According to r2SCAN meta-GGA, Ga substituting for Cd (site 1 of 2) in CdTiO3 (Pmc21) (1 in 8) has a mean dopant–neighbour distance over the 8 closest atoms of 2.385 Å and a relative change in volume per atom of -1.047 %. At the DFT (PBEsol) level, a (010) slab of BeZnTe2 (approximately 8 Å in thickness, {11-20}-oriented in the parent hexagonal frame, selenium in place of the outermost tellurium) shows a calculated band gap E_g of 2.3 eV. At the r2SCAN meta-GGA level, the (100) AuAl surface (Pnma) (9.3 Å thin film) shows a vacuum work function of 4.3 eV. According to rev-vdW-DF2, a (100) slab of Li5CuO4 (slab thickness of about 10 Å, surface indexed in the ordered cell) has an E_vac − E_CBM of 3.4 eV. At the HSE06 hybrid DFT level, ErAl3C3 (P6_3/mmc) shows a N(E) within ~0.4 eV of E_F of 0.006 states/eV per atom and a maximum local spin moment of 2.993 Bohr magnetons. According to PET-MAD-S 1.6 (machine-learned potential), Li2TeF6 (P-31m) has a lowest optical-branch frequency at the BZ center (negative for an imaginary mode) of -43.64 cm^-1. According to rSCAN, a neutral Ni vacancy in NiPS (Pca21) (24-atom cell, from the pure elements) (remark: doubtful: it includes the strain energy of another functional's geometry) has an energy of formation of 2.3 eV. According to HSE06 hybrid DFT, the (110) quaternary Heusler MnRhCoSn surface (6.4 Å thin film) has a magnetic moment of 1.4 μB per atom.